Q: What does r2SCAN+rVV10 give for KGdThTe6 in Amm2?
A: The net magnetic moment μ is 0.78 μB/atom.

Q: What does r²SCAN give for orthorhombic Sr<sub>6</sub>InGe<sub>2</sub> in Immm, orthorhombic?
A: The net magnetic moment μ is 0.00 μB/atom.

Q: What does r²SCAN give for orthorhombic La<sub>2</sub>Zn<sub>3</sub>Al in Fmmm, orthorhombic?
A: The net magnetic moment μ is 0.09 μB/atom.

Task: estimate the r2SCAN+U result for triclinic SrCaCu(PO<sub>4</sub>)<sub>2</sub> in P-1, triclinic.
Answer: net magnetic moment μ 0.00 μB/atom